First-principles data

crystal & space group & system & functional & remark & E(0/2-) - E$_{VBM}$ [eV] & E$_{CBM}$ - E(0/2-) [eV] \\
\hline
Ba3Y2O6 & I4/mmm & interstitial O & r2SCAN with HSE06 band edges & further charges may be stable & 1.10 & 2.89 \\